Compound	Symmetry	Case	Theory	Remark	Result
rhombohedral titanium diboride	R-3m, #166	-	PBEsol+DMFT	-	largest screened d-shell local moment in the paramagnetic phase 0.071 μ_B; max. instantaneous d moment 1.539 μ_B; mass enhancement m*/m 1.082
Ca2Co3Au	R-3m	-	PBEsol+DMFT	-	largest screened d-shell local moment in the paramagnetic phase 0.768 μ_B; max. instantaneous d moment 1.528 μ_B; mass enhancement m*/m 2.630
monoclinic CrGa<sub>6</sub>Zn<sub>6</sub>	C2/m, #12	-	PBEsol+DMFT	-	largest screened d-shell local moment in the paramagnetic phase 2.812 μ_B; max. instantaneous d moment 3.228 μ_B
Mn2FeAl	Fm-3m	-	PBEsol+DMFT	not the ground state	largest screened d-shell local moment in the paramagnetic phase 2.075 μ_B; max. instantaneous d moment 2.642 μ_B
hexagonal HfPdSb	P-62m, #189	+0.5% (0001) biaxial strain	PBEsol+DMFT	-	largest screened d-shell local moment in the paramagnetic phase 0.023 μ_B; max. instantaneous d moment 0.707 μ_B; mass enhancement m*/m 1.006
SrCrS2	P4/nmm	-	PBEsol+DMFT	-	largest screened d-shell local moment in the paramagnetic phase 3.659 μ_B; max. instantaneous d moment 3.819 μ_B
orthorhombic CN<sub>2</sub>V<sub>3</sub>W	Imm2, #44	-	PBEsol+DMFT	-	largest screened d-shell local moment in the paramagnetic phase 0.268 μ_B; max. instantaneous d moment 1.791 μ_B; mass enhancement m*/m 1.310
rhombohedral Co<sub>3</sub>Nb<sub>2</sub>Ru	R-3m, #166	-	PBEsol+DMFT	-	largest screened d-shell local moment in the paramagnetic phase 0.306 μ_B; max. instantaneous d moment 1.753 μ_B; mass enhancement m*/m 1.397
Mn2Ru4SiGe	P4/mmm	on the lattice of Mn2Co4SiGe	PBEsol+DMFT	-	largest screened d-shell local moment in the paramagnetic phase 2.943 μ_B; max. instantaneous d moment 3.221 μ_B
tetragonal CoRh<sub>2</sub>Sn	I4/mmm, #139	-	PBEsol+DMFT	-	largest screened d-shell local moment in the paramagnetic phase 1.772 μ_B; max. instantaneous d moment 1.952 μ_B
La3Fe2N6	I4/mmm	on the lattice of La3V2N6	PBEsol+DMFT	-	largest screened d-shell local moment in the paramagnetic phase 2.738 μ_B; max. instantaneous d moment 3.055 μ_B
AgMoP2S6	P2/c	-	PBEsol+DMFT	-	largest screened d-shell local moment in the paramagnetic phase 0.493 μ_B; max. instantaneous d moment 1.812 μ_B; mass enhancement m*/m 1.735
orthorhombic MoSeTe	Pmn2<sub>1</sub>, #31	-	PBEsol+DMFT	-	largest screened d-shell local moment in the paramagnetic phase 0.167 μ_B; max. instantaneous d moment 1.788 μ_B; mass enhancement m*/m 1.170
W2TiS2Se2Te2	P3m1	-	PBEsol+DMFT	-	largest screened d-shell local moment in the paramagnetic phase 0.368 μ_B; max. instantaneous d moment 1.674 μ_B; mass enhancement m*/m 1.217
orthorhombic Fe<sub>2</sub>Ni<sub>5</sub>Pd	Pbam, #55	-1% (001) biaxial strain	PBEsol+DMFT	-	largest screened d-shell local moment in the paramagnetic phase 2.597 μ_B; max. instantaneous d moment 2.795 μ_B
monoclinic S<sub>3</sub>SeVZr	Pm, #6	uniaxially strained by -0.75% along [010]	PBEsol+DMFT	-	largest screened d-shell local moment in the paramagnetic phase 0.952 μ_B; max. instantaneous d moment 1.940 μ_B; mass enhancement m*/m 1.790
tetragonal Ru<sub>2</sub>Sn<sub>2</sub>Sr	I4/mmm, #139	-	PBEsol+DMFT	-	largest screened d-shell local moment in the paramagnetic phase 0.096 μ_B; max. instantaneous d moment 1.446 μ_B; mass enhancement m*/m 1.160
orthorhombic Cr<sub>3</sub>Ir<sub>13</sub>	Amm2, #38	-	PBEsol+DMFT	-	largest screened d-shell local moment in the paramagnetic phase 0.680 μ_B; max. instantaneous d moment 2.178 μ_B; mass enhancement m*/m 1.240
tetragonal Mn<sub>3</sub>P	I-4, #82	-	PBEsol+DMFT	-	largest screened d-shell local moment in the paramagnetic phase 0.743 μ_B; max. instantaneous d moment 2.158 μ_B; mass enhancement m*/m 1.802
rhombohedral HS<sub>2</sub>V	R3m, #160	-	PBEsol+DMFT	-	largest screened d-shell local moment in the paramagnetic phase 0.070 μ_B; max. instantaneous d moment 1.722 μ_B
orthorhombic CaMn<sub>2</sub>O<sub>5</sub>	Pmmn, #59	-	PBEsol+DMFT	-	largest screened d-shell local moment in the paramagnetic phase 2.883 μ_B; max. instantaneous d moment 3.094 μ_B
orthorhombic Co<sub>2</sub>FePd<sub>5</sub>	Cmmm, #65	-	PBEsol+DMFT	-	largest screened d-shell local moment in the paramagnetic phase 2.904 μ_B; max. instantaneous d moment 3.022 μ_B
BaNiO5PdY	P4mm	P = 5 GPa	PBEsol+DMFT	-	largest screened d-shell local moment in the paramagnetic phase 0.841 μ_B; max. instantaneous d moment 1.489 μ_B; mass enhancement m*/m 3.134
Co2AsO6	P-31m	-	PBEsol+DMFT	-	largest screened d-shell local moment in the paramagnetic phase 0.417 μ_B; max. instantaneous d moment 1.317 μ_B; mass enhancement m*/m 1.603
MnCo3Pt2Ni2	P-4m2	at 12 GPa	PBEsol+DMFT	-	largest screened d-shell local moment in the paramagnetic phase 3.463 μ_B; max. instantaneous d moment 3.652 μ_B
tetragonal Cu<sub>7</sub>Fe	I4/mmm, #139	keeping the FePd<sub>7</sub> lattice	PBEsol+DMFT	-	largest screened d-shell local moment in the paramagnetic phase 2.723 μ_B; max. instantaneous d moment 2.828 μ_B
L12 Co<sub>3</sub>Pt	-	-	PBEsol+DMFT	-	largest screened d-shell local moment in the paramagnetic phase 0.903 μ_B; max. instantaneous d moment 1.670 μ_B; mass enhancement m*/m 2.357
tetragonal MnNPb<sub>2</sub>Sb	P4/mmm, #123	keeping the Pb<sub>2</sub>CaNSb lattice	PBEsol+DMFT	-	largest screened d-shell local moment in the paramagnetic phase 4.378 μ_B; max. instantaneous d moment 4.426 μ_B
tetragonal BaCrS<sub>2</sub>	P4/nmm, #129	+1.5% (001) biaxial strain	PBEsol+DMFT	-	largest screened d-shell local moment in the paramagnetic phase 3.771 μ_B; max. instantaneous d moment 3.917 μ_B
TiB	Pnma	+4.5% uniaxial strain along [100]	PBEsol+DMFT	-	largest screened d-shell local moment in the paramagnetic phase 0.101 μ_B; max. instantaneous d moment 1.575 μ_B; mass enhancement m*/m 1.151
MnBeSe2	I-42d	on the lattice of MgBeSe2	PBEsol+DMFT	-	largest screened d-shell local moment in the paramagnetic phase 4.821 μ_B; max. instantaneous d moment 4.840 μ_B
rhombohedral Bi<sub>3</sub>H<sub>4</sub>MnNS<sub>6</sub>	R3, #146	-	PBEsol+DMFT	-	largest screened d-shell local moment in the paramagnetic phase 4.824 μ_B; max. instantaneous d moment 4.842 μ_B